First-principles data

[r²SCAN+rVV10] silanol-terminated SiO₂(101) in the α-cristobalite structure, αOH = 4.9 OH/nm² (single silanols only), reaction O-H* + HfCp(NMe2)3 → O-Hf(NMe2)3* + CpH (first ligand exchange), 1.63 nm² cell: Bader charge of the reacting O atom at the transition state = -1.50 e, Bader charge of the reacting H atom at the transition state = 0.44 e, Bader charge of the reacting Hf atom at the transition state = 2.45 e
[r²SCAN+rVV10] amorphous HfO2 with 6.7 OH per nm², reaction O-H* + MoCl5 → O-MoCl4* + HCl at a full inhibitor layer of acetylacetone (enol) (bound by Hacac + OH* → C5H7O2* + H2O; 3.3 per nm²), less one molecule per cell,, 1.19 nm² cell (remark: one patch of a glass that a learned potential made): Bader charge of the reacting O atom at the transition state = -1.02 e, Bader charge of the reacting H atom at the transition state = 0.58 e, Bader charge of the reacting Mo atom at the transition state = 2.20 e, Bader charge of the reacting Cl atom at the transition state = -0.65 e